A (11-20) slab of LaRuCo2 (R3m, rhombohedral) (6.2 Å slab) was studied in AM05, where its net moment equals 0.73 μB/atom. S replacing O (2-fold site) in NaCdVO4 (Cmcm, orthorhombic) (substitution level 1/16) was studied in hybrid DFT (HSE06), where its substitution energy equals 2.33 eV. A neutral Ga interstitial in In3Ga2Al2As7 (P1, triclinic) (pure-element reservoirs, 28-atom supercell) was studied in r²SCAN+rVV10 (remark: doubtful), where its defect formation energy equals 2.95 eV. FeTi2Si2 (C2/m, monoclinic) was studied in PET-OMat-S (machine-learned potential), where its energy of formation equals -0.72 eV/atom. A (010) slab of Fe2HfSi2 (Pbcm, orthorhombic) (3.5 Å slab) was studied in DFT-PBEsol, where its net moment equals 0.17 μB/atom. Within hybrid DFT (HSE06), Ni replacing Ag in RbAgZnSe2 (C2/m, monoclinic) (substitution level 1/6) is found to have a computed gap between filled and empty levels of 2.331 eV, a net spin moment of the cell of 1 μB and a largest spin moment on one atom of 1.000 μB. Ge substituting for Nb (site 1 of 2) in NbSe2 (P63/mmc) (1 in 12) was studied in r²SCAN+D3(BJ), where its density of states within about 0.4 eV of the Fermi level equals 0.578 states/eV per atom. Within AM05, Sn substituting for Hf (site 3 of 5) in Hf4InN (P2/m) (6.25% Sn) (remark: doubtful: the average over energy may be far from the value at the Fermi level itself, and can even change the other way) is found to have a density of states within about 0.4 eV of the Fermi level of 0.597 states/eV per atom. Within DFT-PBEsol, a neutral H interstitial in Mg2Tl (P31m, trigonal) (54-atom host supercell, Mg-rich regime) is found to have a defect formation energy of 0.20 eV. Within OFR2, Si replacing As in Ga4NP2As (Pmm2, orthorhombic) (substitution level 1/4) is found to have a computed gap between filled and empty levels of 0.000 eV. A (11-20) slab of KTlAu2Te2 (P-3m1, trigonal) (11.6 Å slab) was studied in DFT (r2SCAN), where its mean distance to the nearest neighbour equals 2.882 Å, its distance between the film's outermost nuclei equals 10.01 Å and its shortest distance between two atoms equals 2.593 Å. The (100) surface of PtNi2 (C2/m) (7.7 Å film) was studied in N12, where its work function equals 4.48 eV. Within hybrid DFT (HSE06), Hg replacing Cd in stannite Cu2CdSnS4 (substitution level 1/4) is found to have a computed widest gap near the Fermi level of 0.960 eV and a computed gap between filled and empty levels of 0.960 eV. When undoped Cu2CdSnS4 (I-42m) is measured, the band gap is 1.37 eV. Within DFT (r2SCAN), a neutral missing Rh atom (site 4 of 4) in Rh7In3 (P-1, triclinic) (30-atom simulation cell) is found to have a density of states within about 0.4 eV of the Fermi level of 1.027 states/eV per atom. Within DFT-PBEsol, a (010) slab of IrNi5Zn6 (Cmmm, orthorhombic) (18.3 Å slab) is found to have a surface energy of 1.83 J/m2. Within rVV10, a freestanding sheet of TaSnS4 (C2/m, monoclinic) (1L) (remark: doubtful) is found to have a work function of 5.67 eV. Within HSE12s, a (100) slab of YPt2Cu2 (I4/mmm, tetragonal) (5.6 Å slab) is found to have a computed band gap of 0.00 eV. Within DFT (r2SCAN), MnFe2MgN (P4/mmm, tetragonal) is found to have an elastic constant C13 of 67.85 GPa, an elastic constant C33 of 270.8 GPa, an elastic constant C44 of 34.37 GPa, a largest spin moment on one atom of 3.283 μB, a Poisson's ratio (Hill average) of 0.321 and a longitudinal speed of sound in a polycrystal of 6.436 km/s. Ta3Mo2Rh (Cmmm, orthorhombic) was studied in mBEEF, where its computed band gap equals 0.00 eV. Within hybrid DFT (HSE06), MnPdP (P4/nmm, tetragonal) is found to have a density of states within about 0.4 eV of the Fermi level of 0.329 states/eV per atom, a spin polarisation near the Fermi level of 9.52 % and a largest spin moment on one atom of 2.952 μB. Within DFT (r2SCAN), a neutral missing Sc atom in Sc6O (P-31m, trigonal) (28-atom simulation cell) is found to have a density of states within about 0.4 eV of the Fermi level of 1.370 states/eV per atom. The (11-20) surface of BaIrPdO6 (P312) (5.2 Å film) was studied in DFT-PBEsol, where its surface energy equals 0.90 J/m2. Gd replacing Cd in monteponite (CdO) (substitution level 1/16) was studied in SevenNet-l3i5 (machine-learned potential), where its substitution energy equals -5.33 eV. Within hybrid DFT (HSE06), a (11-20) slab of In2Ga2AsSb3 (P3m1, trigonal) (8.8 Å slab) is found to have an ionization energy of 5.14 eV. Within AM05, Pd2Cd3In3 (Amm2, orthorhombic) is found to have a density of states within about 0.4 eV of the Fermi level of 0.310 states/eV per atom. A (100) slab of La3PtTe2 (I4/mmm, tetragonal) (8.9 Å slab) was studied in PET-OMat-S (machine-learned potential), where its surface energy equals 0.67 J/m2. Within DFT-PBEsol, BaCaAg2TeSF2 (Imm2, orthorhombic) (remark: doubtful: the cell and its end members may not have kept one structure) is found to have an energy of mixing from BaCaAg2Te2F2 and BaCaAg2S2F2 in the P4mm structure of 23.66 meV/atom. Within DFT (r2SCAN), C replacing N (site 2 of 2) in Ti4ZnN3 (P63/mmc, hexagonal) (5.56% C doping) is found to have a density of states within about 0.4 eV of the Fermi level of 0.455 states/eV per atom. Neutral antisite Mo on the W sublattice in NbWMoCo5 (Amm2, orthorhombic) (32-atom simulation cell) was studied in r²SCAN+rVV10, where its density of states within about 0.4 eV of the Fermi level equals 0.881 states/eV per atom, its spin polarisation near the Fermi level equals -7.79 %, its net spin moment of the cell equals 15.12 μB and its largest spin moment on one atom equals 1.403 μB. Within optB88-vdW, HfTaC2 (P4/nmm, tetragonal) is found to have a density of states within about 0.2 eV of the Fermi level of 0.269 states/eV per atom. Within DFT-PBEsol, a neutral missing Rb atom in CsRbPdSe2 (Imm2, orthorhombic) (35-atom simulation cell) is found to have a computed widest gap near the Fermi level of 0.857 eV and a computed gap between filled and empty levels of 0.000 eV. Within DFT-PBEsol, a neutral N interstitial in Ni5Si (Cmmm, orthorhombic) (36-atom simulation cell) is found to have a largest shift of a host atom of 0.181 Å.